Computed values

r²SCAN+rVV10 run on BaZrO3 (space group Imma, no. 74) finished: magnetic moment per atom = 0.00 μB/atom